DFT results

1. bare m-HfO₂(001) surface, Zn atom (bonded to 2 C, and to 2 O of the surface) of intact adsorbed ZnEt2, surface coverage 0.95 nm⁻²: r2SCAN+rVV10 (remark: the surface is metastable, as it has a lower form) shortest Zn–C bond length 2.00 angstrom, max. Zn-C bond distance 2.14 angstrom, min. Zn-O bond length (to surface) 2.04 angstrom, distance from Zn to the farthest surface O atom bonded to it 2.05 angstrom, vertical position with respect to the top non-H surface atom prior to adsorption 0.9 angstrom